DFT results

At the r2SCAN on PBEsol geometries level, Ga at an Ru lattice site, (0001)⟨11-20⟩ edge dislocation, in Ru (P63/mmc, No. 194) (slip vector 1/3⟨11-20⟩, slip plane (0001), line sense along ⟨1-100⟩, linear defect density 1 per 9.3 Å) (remark: this method missed its lab check in other metals) shows a defect–dislocation binding energy, positive for attraction of 1.31 eV. At the r2SCAN level, Mo_Si at the Si core of the basal-plane 90° Shockley partial dislocation in CSi (P63mc, No. 186) (4H polytype, Burgers vector 1/3⟨1-100⟩, line along ⟨11-20⟩, glide plane (0001), core structure: glide set, with the double-period reconstruction, one defect per 12.3 Å of line) (remark: this method missed its lab check in Si) shows an Eb to the dislocation (Eb > 0 attractive), EF − E_VBM = 0.48 eV of 1.24 eV and an Eb to the dislocation (Eb > 0 attractive), EF − E_VBM = 2.4 eV of 1.25 eV. At the dielectric-dependent r2SCAN hybrid on r2SCAN geometries level, interstitial Fe at the perfect screw dislocation in Si (Fd-3m) (Burgers vector 1/2⟨110⟩, line along ⟨110⟩, core structure: glide set, reconstructed with a double period, one defect per 15.4 Å of line) (remark: the same calculation in r2SCAN missed its lab check) shows a dislocation binding energy with the Fermi level at the middle of the band gap, positive if attractive, defect charge +1 in the bulk and 0 at the dislocation core of 0.59 eV. According to r2SCAN on PBEsol geometries, gallium replacing tungsten at the pure screw (1/2)⟨111⟩ dislocation in W (Im-3m, No. 229) (b = 1/2⟨111⟩, line direction ⟨111⟩, defect spacing of 8.2 Å along the line) (remark: this method missed its lab check) has a defect–dislocation binding energy, positive for attraction of 0.78 eV. According to HSE06 on r2SCAN geometries, Na substituting for Ga at a mixed (a+c) threading dislocation in GaN (P63mc, No. 186) (b = 1/3⟨11-23⟩, line direction [0001], slip plane (1-100), lowest-energy core found, one defect every 10.4 Å along the line) (remark: the same calculation in r2SCAN missed its lab check in Si; may not be converged with the cell's size) has a dislocation binding energy with the Fermi level at the middle of the band gap, positive if attractive, defect charge -2 in the bulk and 0 at the dislocation core of 3.14 eV, a dislocation binding energy of the defect with charge +1, positive if attractive of 5.18 eV, a dislocation binding energy of the defect with charge 0, positive if attractive of 4.31 eV, a dislocation binding energy of the defect with charge -1, positive if attractive of 3.36 eV and a dislocation binding energy of the defect with charge -2, positive if attractive of 2.49 eV. At the HSE06 on r2SCAN geometries level, S_As at the perfect screw dislocation in AsGa (F-43m, No. 216) (Burgers vector 1/2⟨110⟩, line along ⟨110⟩, core structure: glide set, reconstructed with a double period, one defect per 16.0 Å of line) (remark: the same calculation in r2SCAN missed its lab check in Si) shows an Eb to the dislocation (Eb > 0 attractive), EF − E_VBM = 0.17 eV of 0.57 eV and an Eb to the dislocation (Eb > 0 attractive), EF − E_VBM = 1.16 eV of 1.58 eV. At the r2SCAN on PBEsol geometries level, copper replacing molybdenum at the pure screw (1/2)⟨111⟩ dislocation in Mo (Im-3m, No. 229) (b = 1/2⟨111⟩, line direction ⟨111⟩, defect spacing of 8.1 Å along the line) (remark: this method missed its lab check in other metals) shows a defect–dislocation binding energy, positive for attraction of 0.81 eV.